Crystal & Symmetry & System & Method & Remark & Result \\
\hline
L10 VIr & P4/mmm & - & WC & - & density of states within about 0.4 eV of the Fermi level 1.083 states/eV per atom \\
B1 Y1 & Cmcm & - & LDA & - & density of states within about 0.2 eV of the Fermi level 0.691 states/eV per atom; mean Fermi velocity 4.116 10⁵ m/s \\
YRhGa & Pnma & (010) surface, 6.4 Å film & LDA & - & work function 3.51 eV \\
SrAuBi & F-43m & - & r²SCAN & - & Poisson's ratio (Hill average) 0.340; longitudinal speed of sound in a polycrystal 2.854 km/s; transverse speed of sound in a polycrystal 1.406 km/s; elastic Debye temperature 150.8 K \\
Zn8CdSe9 & Cm & close pair & SCAN+rVV10 & doubtful: it includes the strain energy of another functional's geometry & interaction energy of the pair (negative for attraction) 0.088 eV \\
Al2 O6 Sr1 Ti1(010) surface & C2/c & 11.0 Å film & r²SCAN & - & electron affinity 3.78 eV \\
LaIrAl3 & I4mm & - & PBEsol & without LO-TO splitting & highest zone-center phonon frequency 346 cm⁻¹ \\
CaIrO3-type MgGeO$_{3}$ & - & iron replacing germanium (Fe$_\text{Ge}$), 8.33% Fe & r²SCAN & - & calculated gap between filled and empty levels 0.519 eV \\
V2CSn MAX phase & P63/mmc & (11-20) surface, 4.6 Å film & rev-vdW-DF2 & - & calculated band gap 0.00 eV \\
SrPdAl3 & I4mm & (100) surface, 10.8 Å film & HSEsol & - & work function 3.80 eV \\
Sr8PtBi5 & I-4 & neutral Bi-on-Sr antisite (3-fold site), 28-atom cell, from the pure elements & r²SCAN & - & formation energy 1.78 eV \\
PbMn2I6 & C2/m & sheet, 1 layer & r2SCAN+rVV10 & - & electron affinity 3.71 eV \\